DFT results

- α-YDS: DFT-HSE06 calculated bandgap 6.54 eV
- ZnAlON (I212121), (101) surface: DFT-r2SCAN surface energy 2.13 J/m^2